Simulation summary

With GGA-PBEsol, we obtain for TiTaNi2Si2 (Amm2) a mean atomic volume of 13.4 Å³ per atom.

With r²SCAN, we obtain for Zr3Ti3GaSb2 (No. 189) a lattice constant a of 7.254 angstrom and a c-axis lattice parameter of 3.931 angstrom.

With HSE, we obtain for a neutral F vacancy in K2PdF6 (P-3m1) (27-atom cell) a calculated largest E_g near the Fermi energy of 3.316 eV, a calculated HOMO-LUMO gap of 3.316 eV, a total magnetic moment per cell of 1 μ_B and a maximum local spin moment of 0.580 μ_B.

Calculations on the (110) surface of HfZrCoNi (Amm2) (5.0 Å film) with r²SCAN yield a vacuum work function of 3.95 eV.

With HSE, we obtain for GdOs2Si2(1 0 0) (No. 139) (d_slab = 6.2 Å) a near-Fermi-level density of states (DOS, window half-width ≈ 0.2 eV) of 0.511 states/eV per atom, a spin polarization around the Fermi energy of 17.54 % and a maximum local spin moment of 7.143 μ_B.

With AM05, we obtain for a V(Pb)^× center in Rh3InPbS2 (No. 166) (28-atom supercell, referenced to the pure elements) (remark: doubtful: it includes the strain energy of another functional's geometry) a ΔE_f of 2.89 eV.

With r²SCAN, we obtain for TmCo2Ge2 (No. 139) a mean atomic volume of 15.5 Å³ per atom.

With r²SCAN, we obtain for a Pt(La)^× center in La2Pt8P (No. 8) (33-atom supercell, referenced to the pure elements) a ΔE_f of 5.77 eV.

Calculations on the (001) surface of WIr2Al8 (Immm) (11.0 Å film) with GGA-PBEsol yield a γ_surf of 1.99 J/m^2.

With r²SCAN, we obtain for Cd5ZnS2Se4(10-10) (No. 157) (d_slab = 18.9 Å) an ionization potential of 6.02 eV.

Calculations on the (10-11) surface of Ni2CuSn4 (R-3m) (3.6 Å film) with HISS yield a calculated band gap E_g of 0.00 eV.

Calculations on a neutral H interstitial in Sr3AlO (Pm-3m) (40-atom cell, from the pure elements) with MACE-MPA-0 (machine-learned potential) yield a ΔE_f of -0.50 eV.

With GGA-PBEsol, we obtain for Ag3Te(0001) (No. 194) (d_slab = 9.5 Å) a calculated band gap E_g of 0.00 eV.

Calculations on Sc5GeTe4(1 0 0) (No. 87) (d_slab = 13.7 Å) with HSE03 (remark: doubtful: it includes the strain energy of another functional's geometry) yield a γ_surf of 0.81 J/m^2.

Calculations on a Pb(Si) center in MgCu2SiS4 (No. 31) (1 of 4 replaced) with MACE-MPA-0 (machine-learned potential) yield a substitution energy of 2.11 eV.

Calculations on an O(i)^× center in MoMnIr2 (No. 123) (32 atoms/cell) with r²SCAN (remark: doubtful) yield a near-Fermi-level density of states (DOS, window half-width ≈ 0.4 eV) of 0.641 states/eV per atom, a spin polarization around the Fermi energy of -0.27 %, a total magnetic moment per cell of 11.51 μ_B and a maximum local spin moment of 2.904 μ_B.